First-principles data

silicon (Fd3̄m, no. 227), under [100] uniaxial tensile stress by r2SCAN => minimum eigenvalue of the acoustic tensor at 25% tensile strain 6.5 GPa
F atom loss from gas-phase C₂F₃I⁻ to give CFICF⁻, parent molecule: trifluoroiodoethylene by ωB97M-V//ωB97X-D3(BJ) (remark: not checked against measurements) => energy of dissociation at 0 K 3.72 eV
alpha-quartz SiO2 (P3221), interstitial Au, charge 0, spin 1/2, about C1 symmetry, nucleus: O with 2 Si at 1.62 to 1.63 Å, 3.07 Å from the atom with the most spin by HSE06 (remark: this charge is never the stable one) => l = 1 component of the spin population in the atom's PAW sphere 0.005 electrons
copper dialuminide (I4/mcm, no. 140), suspended (101)-oriented film, 0.75 nm in thickness,, slab of 12 atomic planes cleaved to leave Al 0.34 Å above the underlying Cu plane on each face, conduction along [11̄1̄] at 300 K by RPBE on rescaled r²SCAN geometries (remark: not checked against measurements) => ballistic Landauer conductance per width 6.27 G₀/nm, ballistic conductance normalised to cross-sectional area 0.636 ×10¹⁵ S/m², (G_bal/A)/(G_bal/A)_bulk 0.655, bulk-normalized conductivity (CRTA, same τ as bulk) 0.474